Calculated properties

crystal; space group; functional; computed E_gap (HOMO-LUMO) [eV]
Ni2Pd2TiZrHfAs4; Pm; optB88-vdW; 0.000